With DFT (r2SCAN), we obtain for ZrCuAl(10-10) surface [P-62m] (17.0 Å slab) a mean nearest-neighbour distance of 2.578 Å, a distance between the top and bottom atomic planes of the slab of 15.74 Å and a shortest interatomic distance of 2.504 Å.

With SCAN+rVV10, we obtain for InGa3PSb3(010) surface [P1] (10.7 Å slab) an ionization potential of 4.80 eV.

With PET-OMat-S (machine-learned potential), we obtain for the (0001) surface of PdNi2 [P-3m1] (12.4 Å film) a surface formation energy of 1.02 J/m2.

With MACE-MPA-0 (machine-learned potential), we obtain for the neutral point defect V(Mg) in MgY2SiO6 [R-3] (40-site supercell, all Δμ = 0 relative to the elemental phases) an E_form of 6.22 eV.

Calculations on the neutral point defect V(Co) (site 1 of 3) in Co5PdNi6 [Cmmm] (36-site supercell, all Δμ = 0 relative to the elemental phases) with BEEF-vdW (remark: doubtful: it includes the strain energy of another functional's geometry) yield an E_form of 1.53 eV.

With r²SCAN+D3(BJ), we obtain for Ta2Nb4MoC7 [R-3m] a N(E) within ~0.4 eV of E_F of 0.379 states/eV per atom.

Calculations on Ru2Al3 [I4/mmm] with hybrid DFT (HSE06) yield a N(E) within ~0.4 eV of E_F of 0.202 states/eV per atom.

Calculations on IrCoPtAl(110) surface [P4mm] (7.8 Å slab) with HISS yield a calculated bandgap energy of 0.00 eV.

With DFT (PBEsol), we obtain for the point defect C(N) in Sr2RhPtN [P4/mmm] (substitution level 1/6) a N(E) within ~0.4 eV of E_F of 0.442 states/eV per atom.

With r²SCAN+rVV10, we obtain for the point defect Si(Al) (site 2 of 3) in ordered In0.5Al0.5N [Cm] (substitution level 1/8) a ΔE_sub of 1.90 eV.

Calculations on Zr2TiNbN4(11-20) surface [P-6m2] (6.1 Å slab) with DFT (r2SCAN) yield a surface formation energy of 2.45 J/m2.

With DFT (r2SCAN), we obtain for the neutral point defect V(Hf) in ScHfCo2 [P4/mmm] (32-site supercell, all Δμ = 0 relative to the elemental phases) an E_form of 4.45 eV.